| Crystal | Case | Functional | Remark | Result |
|---|---|---|---|---|
| substitutional N on an O site near the amorphous HfO2/amorphous In3GaZn2O8 interface | 0.5 Å into the amorphous HfO2 from interface 1, at a site bonded to 2 Hf + 1 In + 1 Zn, Fermi level at the VBM of amorphous In3GaZn2O8, against N2 molecules and O2 molecules | DFT-r2SCAN | one site in one model; not checked against measurements | formation energy (charge 0) 5.06 eV; formation energy (charge -1) 5.20 eV |
| an O vacancy near the interface of amorphous Y2O3 on amorphous SiO2 | 1.7 Å into the amorphous Y2O3 from interface 1, at a site bonded to 4 Y, Fermi level at the VBM of amorphous Y2O3, against O2 molecules | HISS | one site in one model; not checked against measurements | formation energy (charge +1) 2.29 eV; formation energy (charge 0) 6.76 eV |
| Si vacancy defect near the (001) Si/Al2O3 interface | interface 1 (upper (001) face of Si, against Al2O3), 8.6 Å into the Si, site coordinated by 4 Si, E_F at VBM of Si, Si reference | DFT-HSE06 | one site in one model; the defect moves or rebonds away from this site; not checked against measurements | formation energy (charge -1) 4.73 eV |
| CH3N(CH3)NH adsorbed on Pt(111) | - | optB88-vdW//rev-vdW-DF2 | the same calculation in rev-vdW-DF2 missed its lab check | formation energy (against CH4(g), NH3(g) and H2(g)) 2.11 eV |